Simulation summary

A Sb_Te center in Y4GeBi2Te (P2/m) (sublattice concentration 1/4) was studied in HSE06, where its density of states within about 0.4 eV of the Fermi level equals 0.160 states/eV per atom. Within r2SCAN+rVV10, a neutral Cu-on-Ru antisite (site 2 of 2) in Ru2Ni3CuAl6 (P4mm) (48-atom cell) is found to have a density of states within about 0.4 eV of the Fermi level of 0.347 states/eV per atom. Ga substituting for Al in Pt3Al (P4/mbm) (1 in 8) was studied in PBEsol, where its density of states within about 0.4 eV of the Fermi level equals 0.529 states/eV per atom. 2H-NbTe2 (P63/mmc) was studied in LDA, where its density of states within about 0.4 eV of the Fermi level equals 0.786 states/eV per atom. Within HSE06, the lithium iridium silicide Li2IrSi3 (P63/mmc) is found to have a density of states within about 0.4 eV of the Fermi level of 0.230 states/eV per atom. Sr2PdCuAs2 (P-6m2) was studied in vdW-DF-cx (remark: doubtful), where its density of states within about 0.4 eV of the Fermi level equals 0.270 states/eV per atom. Within LDA, a Zr_Ti center (12-fold site) in titanium boride Ti3B2 (P4/mbm) (sublattice concentration 1/18) is found to have a density of states within about 0.4 eV of the Fermi level of 0.958 states/eV per atom. Within PBEsol, Hf4CuGaC2 (P-6m2) is found to have a density of states within about 0.4 eV of the Fermi level of 0.496 states/eV per atom. Pt5Ni3Si8 (Pm) was studied in r2SCAN, where its density of states within about 0.4 eV of the Fermi level equals 0.252 states/eV per atom. Within PBEsol, a neutral Al vacancy (11-fold site) in CrCoAl5 (P4/mmm) (28-atom cell) is found to have a density of states within about 0.4 eV of the Fermi level of 0.542 states/eV per atom, a spin polarisation near the Fermi level of 14.08 %, a net spin moment of the cell of 10.08 μB and a largest spin moment on one atom of 2.574 μB. Within mBEEF, the zinc aluminum tin nitride Zn3Al2Sn3N8 (Pm) is found to have a density of states within about 0.4 eV of the Fermi level of 0.106 states/eV per atom. A neutral Fe_Ag center (site 2 of 2) in iron silver zinc oxide FeAg2ZnO4 (P2/m) (32 atoms per supercell) was studied in r2SCAN, where its density of states within about 0.4 eV of the Fermi level equals 0.212 states/eV per atom, its spin polarisation near the Fermi level equals 26.59 %, its net spin moment of the cell equals 21 μB and its largest spin moment on one atom equals 3.518 μB. Ni9Si2Sb (P4/mmm) was studied in HSE06, where its density of states within about 0.4 eV of the Fermi level equals 0.303 states/eV per atom, its shear modulus (Hill average) equals 98.07 GPa, its Young's modulus (Hill average) equals 255.6 GPa, its elastic constant C11 equals 325.7 GPa, its elastic constant C12 equals 157.0 GPa and its elastic constant C13 equals 167.1 GPa. Within PBEsol, a neutral V_Ta center in Ta-W-Cr compound TaWCr2 (P4/mmm) (32 atoms per supercell) is found to have a density of states within about 0.4 eV of the Fermi level of 0.847 states/eV per atom. Within r2SCAN, Hf4Ti2SiGe3 (Amm2) is found to have a density of states within about 0.4 eV of the Fermi level of 0.708 states/eV per atom, a shear modulus (Hill average) of 99.96 GPa, a Young's modulus (Hill average) of 244.6 GPa, an energy of mixing from Hf2TiSi2 and Hf2TiGe2 in the P4/mbm structure of 0.695 meV/atom, a Poisson's ratio (Hill average) of 0.223 and a longitudinal speed of sound in a polycrystal of 5.323 km/s. A W_Nb center in tantalum niobium molybdenum carbide Ta5Nb2MoC8 (C2/m) (sublattice concentration 1/4) was studied in GAM, where its density of states within about 0.4 eV of the Fermi level equals 0.346 states/eV per atom.